Calculations on a (101̄0)-oriented Sc₃ZnAl₃Ge₂ surface (P6̄2m, No. 189) (17.6-Å-thick slab) with PBEsol yield a calculated bandgap energy of 0.00 eV.

Calculations on NiTe (R3m) with r2SCAN+SOC yield a mean density of states in a window of roughly ±0.4 eV centred on EF of 0.526 states/eV per atom.